With r2SCAN+rVV10, we obtain for rhombohedral HgCd4Te5 in R3m, no. 160 a per-axis rms displacement of Hg atoms from equilibrium at 0 K of 0.050 angstrom, a per-axis rms displacement of Cd atoms from equilibrium at 0 K of 0.050 angstrom and a per-axis rms displacement of Te atoms from equilibrium at 0 K of 0.044 angstrom.
Calculations on monoclinic Zn2Sn2As3P in C2, no. 5 with r2SCAN+rVV10 yield a per-axis rms displacement of Zn atoms from equilibrium at 0 K of 0.048 angstrom, a per-axis rms displacement of Sn atoms from equilibrium at 0 K of 0.038 angstrom, a per-axis rms displacement of As atoms from equilibrium at 0 K of 0.042 angstrom and a per-axis rms displacement of P atoms from equilibrium at 0 K of 0.049 angstrom.
With r²SCAN, we obtain for rhombohedral CaGa2Sb2O7 in R32, no. 155 a per-axis rms displacement of Ca atoms from equilibrium at 0 K of 0.050 angstrom, a per-axis rms displacement of Ga atoms from equilibrium at 0 K of 0.040 angstrom, a per-axis rms displacement of Sb atoms from equilibrium at 0 K of 0.038 angstrom and a per-axis rms displacement of O atoms from equilibrium at 0 K of 0.066 angstrom.
Calculations on GaGeAsSe in P3m1 with r2SCAN+rVV10 yield a per-axis rms displacement of Ga atoms from equilibrium at 0 K of 0.045 angstrom, a per-axis rms displacement of Ge atoms from equilibrium at 0 K of 0.043 angstrom, a per-axis rms displacement of As atoms from equilibrium at 0 K of 0.044 angstrom and a per-axis rms displacement of Se atoms from equilibrium at 0 K of 0.044 angstrom.
With r²SCAN, we obtain for tetragonal Mg4CdS5 in I-4m2, no. 119 a per-axis rms displacement of Mg atoms from equilibrium at 0 K of 0.060 angstrom, a per-axis rms displacement of Cd atoms from equilibrium at 0 K of 0.046 angstrom and a per-axis rms displacement of S atoms from equilibrium at 0 K of 0.054 angstrom.
With r²SCAN, we obtain for double perovskite LiLa2IrO6 a per-axis rms displacement of Li atoms from equilibrium at 0 K of 0.087 angstrom, a per-axis rms displacement of La atoms from equilibrium at 0 K of 0.035 angstrom, a per-axis rms displacement of Ir atoms from equilibrium at 0 K of 0.027 angstrom and a per-axis rms displacement of O atoms from equilibrium at 0 K of 0.058 angstrom.
Calculations on Cu2CdGeSeS3 in Cm with r²SCAN yield a per-axis rms displacement of Cu atoms from equilibrium at 0 K of 0.054 angstrom, a per-axis rms displacement of Cd atoms from equilibrium at 0 K of 0.046 angstrom, a per-axis rms displacement of Ge atoms from equilibrium at 0 K of 0.041 angstrom, a per-axis rms displacement of Se atoms from equilibrium at 0 K of 0.043 angstrom and a per-axis rms displacement of S atoms from equilibrium at 0 K of 0.051 angstrom.
With r2SCAN+U, we obtain for GdV(PO4)2 in C2 a per-axis rms displacement of Gd atoms from equilibrium at 0 K of 0.034 angstrom, a per-axis rms displacement of V atoms from equilibrium at 0 K of 0.038 angstrom, a per-axis rms displacement of P atoms from equilibrium at 0 K of 0.039 angstrom and a per-axis rms displacement of O atoms from equilibrium at 0 K of 0.056 angstrom.
Calculations on tetragonal Ag2AlBS4 in I-4, no. 82 with r²SCAN yield a per-axis rms displacement of Ag atoms from equilibrium at 0 K of 0.052 angstrom, a per-axis rms displacement of Al atoms from equilibrium at 0 K of 0.051 angstrom, a per-axis rms displacement of B atoms from equilibrium at 0 K of 0.060 angstrom and a per-axis rms displacement of S atoms from equilibrium at 0 K of 0.050 angstrom.
Calculations on NaScP2S6 in Fdd2 with r²SCAN yield a per-axis rms displacement of Na atoms from equilibrium at 0 K of 0.081 angstrom, a per-axis rms displacement of Sc atoms from equilibrium at 0 K of 0.051 angstrom, a per-axis rms displacement of P atoms from equilibrium at 0 K of 0.050 angstrom and a per-axis rms displacement of S atoms from equilibrium at 0 K of 0.060 angstrom.
With r²SCAN, we obtain for Eu(CH3ON)2(HCO2)3 in C2 a per-axis rms displacement of N atoms from equilibrium at 0 K of 0.085 angstrom, a per-axis rms displacement of H atoms from equilibrium at 0 K of 0.164 angstrom, a per-axis rms displacement of Eu atoms from equilibrium at 0 K of 0.036 angstrom, a per-axis rms displacement of C atoms from equilibrium at 0 K of 0.073 angstrom and a per-axis rms displacement of O atoms from equilibrium at 0 K of 0.075 angstrom.
Calculations on Ag2HgSiTe3Se in Cm with r2SCAN+rVV10 yield a per-axis rms displacement of Ag atoms from equilibrium at 0 K of 0.057 angstrom, a per-axis rms displacement of Hg atoms from equilibrium at 0 K of 0.049 angstrom, a per-axis rms displacement of Si atoms from equilibrium at 0 K of 0.052 angstrom, a per-axis rms displacement of Te atoms from equilibrium at 0 K of 0.044 angstrom and a per-axis rms displacement of Se atoms from equilibrium at 0 K of 0.048 angstrom.